| formula | symmetry | case | functional | remark | ω_max(Γ) [1/cm] |
|---|---|---|---|---|---|
| Ga7AlS8 | P3m1 | under uniaxial strain of +1% in the [11-20] direction, other dimensions fixed | rVV10 | without LO-TO splitting | 432 |
| MnIrCo4 | F-43m | - | SevenNet-l3i5 (machine-learned potential) | without LO-TO splitting | 485 |
| MgHfN2 | R-3m | - | LDA | without LO-TO splitting | 659 |
| KRhSe2 | R3m | +1.5% equibiaxial strain in (0001) | r2SCAN | without LO-TO splitting | 229 |
| HgZn3STe3 | R3m | on the lattice of HgCd3STe3 | PBEsol | without LO-TO splitting | 257 |
| FeCo2AlC | P4/mmm | - | PBEsol | without LO-TO splitting | 696 |
| VSnS3Te | P3m1 | - | r²SCAN+D3(BJ) | without LO-TO splitting | 344 |
| CsTlBa2Br6 | R3 | - | PBEsol | without LO-TO splitting | 134 |